With r2SCAN on HSE06 geometries, we obtain for Ta_Hf–Sn_Hf in m-hafnium(IV) oxide (charge 0, spin 1/2, about C1 symmetry, nucleus: O with 2 Hf at 2.03 to 2.10 Å and 1 Sn at 2.05 Å, 2.05 Å from the atom with the most spin) (remark: this charge is never the stable one; in a test radical the isotropic part was over 25% off the all-electron value) a ¹⁷O hyperfine coupling (A_xx + A_yy + A_zz)/3 of -58.7 MHz and an electron–nuclear dipolar coupling constant T for ¹⁷O (A∥ = A_iso + 2T) of -8.56 MHz.

With PBEsol on HSE06 geometries, we obtain for N on O's site next to a vacancy of Al in θ-Al2O3 in C2/m (charge -2, spin 1, on the Al site with 4 O at a mean 1.77 Å and the O site with 3 Al at a mean 1.83 Å, about Cs symmetry, nucleus: O with 3 Al at 1.76 to 1.85 Å, 2.7 Å from the atom with the most spin, mean of 2 alike) a ¹⁷O hyperfine coupling (A_xx + A_yy + A_zz)/3 of -4.81 MHz, an electron–nuclear dipolar coupling constant T for ¹⁷O (A∥ = A_iso + 2T) of -2.63 MHz, an oxygen-17 quadrupole coupling constant (QCC) of 3.77 MHz and a Voronoi spin population of the atom of 0.029 electrons.

With DD-PBE0 on HSE06 geometries, we obtain for N_O–Hf_Zr in monoclinic zirconium(IV) oxide (charge +2, spin 1/2, on the O site with 3 Zr at a mean 2.09 Å, about C1 symmetry, nucleus: O with 3 Zr at 2.07 to 2.17 Å, 2.63 Å from the atom with the most spin) a ¹⁷O hyperfine coupling (A_xx + A_yy + A_zz)/3 of -4.53 MHz, an electron–nuclear dipolar coupling constant T for ¹⁷O (A∥ = A_iso + 2T) of -4.88 MHz, an oxygen-17 quadrupole coupling constant (QCC) of 0.59 MHz and a Voronoi spin population of the atom of 0.030 electrons.

Calculations on F on O's site next to F on O's site in HfZrO4 in Pc (polar orthorhombic phase, Hf and Zr in alternate (001) planes, charge +1, spin 1/2, on the O site with 1 Hf and 2 Zr at a mean 2.11 Å and the O site with 2 Hf and 1 Zr at a mean 2.11 Å, about C1 symmetry, nucleus: O with 2 Hf at 2.02 to 2.15 Å and 1 Zr at 2.14 Å, 3.52 Å from the atom with the most spin) with PBEsol on HSE06 geometries (remark: this charge is never the stable one) yield a ¹⁷O hyperfine coupling (A_xx + A_yy + A_zz)/3 of -14.2 MHz, an electron–nuclear dipolar coupling constant T for ¹⁷O (A∥ = A_iso + 2T) of -1.85 MHz, an oxygen-17 quadrupole coupling constant (QCC) of 1.47 MHz and a Voronoi spin population of the atom of 0.038 electrons.